First-principles data

AgBi3O4Cl2 (Amm2) | r2SCAN shifted to the HSE06 gap | lowest photon energy with direct absorption coefficient α_dir ≥ 1 μm⁻¹ 3.61 eV | theoretical blueshift of the absorption onset from the bandgap 0.50 eV | lowest photon energy with direct absorption coefficient α_dir ≥ 10 μm⁻¹ 4.73 eV | direct contribution to the absorption coefficient at 589 nm 0.00 per μm | theoretical maximum power conversion efficiency of a 0.5 μm thick solar cell from direct absorption 0.9 %
YNiAs (P63/mmc) | HSE06 | theoretical E_gap 0.00 eV
L21 TmPd2In | r2SCAN | number of 5p electrons per indium atom in filled states 2.3 | occupied In 5p band center relative to the Fermi level -2.82 eV
Rb3K3Bi2 (P3m1) | r2SCAN+rVV10 | number of 4p electrons per rubidium atom in filled states 6.0 | centroid of the occupied Rb 4p PDOS (E_VBM = 0) -12.13 eV | number of 3p electrons per potassium atom in filled states 6.0 | centroid of the occupied K 3p PDOS (E_VBM = 0) -15.12 eV | number of 6s electrons per bismuth atom in filled states 1.8 | centroid of the occupied Bi 6s PDOS (E_VBM = 0) -8.98 eV
ZnScVO4 (C2/m) | r2SCAN+U | electron effective mass at 25° from [101] 1.8 m_e | electron effective mass along b 2.0 m_e | electron effective mass at 10° from [10−1] 4.0 m_e
BaSn2GeBr8 (P2/m) | r2SCAN+rVV10 | theoretical minimum vertical band gap in the presence of SOC 2.36 eV
MgMn4O8 (Pm) | r2SCAN+U shifted to the HSE06 gap | theoretical blueshift of the absorption onset from the bandgap 0.16 eV | lowest photon energy with direct absorption coefficient α_dir ≥ 10 μm⁻¹ 2.91 eV | direct contribution to the absorption coefficient at 589 nm 0.00 per μm | theoretical maximum power conversion efficiency of a 0.5 μm thick solar cell from direct absorption 7.8 %
Ca3PdAg8 (R3m) | r2SCAN | DOS at E_F 0.42 per eV per atom
Zr3Co2 (C2/m) | r2SCAN | total magnetic moment per atom 0.09 Bohr magnetons per atom
B4PoO8 (C2/c) | r2SCAN | formation energy per atom -2.23 eV/atom
ScZrPdPt (F-43m) | r2SCAN | formation energy per atom -0.97 eV/atom
B2 MgO | HSE06 | theoretical E_gap 4.19 eV; vs measured: MgO (magnesia, Fm-3m): band gap 7.8 eV